Calculated properties

reaction Ni(tmeda)Cl* + Al(CH3)2Cl2* → Ni(tmeda)(CH3)Cl* + Al(CH3)Cl2* on Al-terminated Ni2Al3(10-11), tmeda: tetramethylethylenediamine by rev-vdW-DF2 (remark: the barrier may be far too high, as the path may not begin at the reactant's lowest pose; further bonds break past the saddle) -> Al-C separation at the saddle point for the dissociating bond 2.50 angstrom, TS Ni···C distance (bond formation) 2.68 angstrom, ν_imag of the transition state (magnitude, slab frozen) 144 cm-1, net Bader charge of the adsorbate at the transition state -3.95 e, ZPE correction to Ea,fwd -0.04 eV